Simulation summary

HfCo2Si2 [No. 139] by rSCAN -> mean atomic volume 13.0 Å³ per atom
blue gold (AuIn2), at 8 GPa by WC+SOC -> density of states within about 0.2 eV of the Fermi energy 0.298 states/eV per atom, mean Fermi speed 11.83 10⁵ m/s
Li2CuSb [No. 216] by rVV10 -> formation enthalpy -0.39 eV atom⁻¹
akimotoite (MgSiO3) [R-3] by PBEsol -> calculated energy gap 6.02 eV [observed: MgSiO3 (enstatite, Pbca): band gap 8.8 eV (300 K, normal-incidence specular reflectance)]
hexagonal Li3P [P63/mmc], +2% biaxial strain in the (11-20) plane by PBE -> harmonic average of the effective mass of holes over crystal directions 0.586 m_0
rock-salt TiN [Fm-3m] by PBE (remark: without LO-TO splitting) -> highest Γ-point phonon frequency 507 1/cm
Al2BAs3 [No. 119] by PBEsol -> lowest zone-center optical phonon frequency (negative if imaginary) 80.83 1/cm, average lattice thermal conductivity at 300 K 38.64 W/(m·K), in-plane (⊥ c) lattice thermal conductivity at 300 K 44.49 W/(m·K), κ_l,avg (300 K, no isotope scattering) 39.01 W/(m·K)
2H-AlN, -1% biaxial strain in the (0001) plane by PBEsol -> a-axis length 3.084 Å, c-axis length 5.018 Å, mass per unit volume 3.294 g/cm3, average nearest-neighbour interatomic distance 1.881 Å, shortest Al–neighbor distance in the first coordination shell 1.881 Å, largest Al–ligand distance in the first coordination shell 1.901 Å [observed: unstrained AlN (P63mc): a = 3.111, c = 4.978 Å, density 3.3 g/cm³ (ceramic, AlN > 97%)]